DFT results

gaseous AuBr, name: gold monobromide by r2SCAN-D4//ωB97X-D3(BJ) => adiabatic electron affinity EA_ad 2.27 eV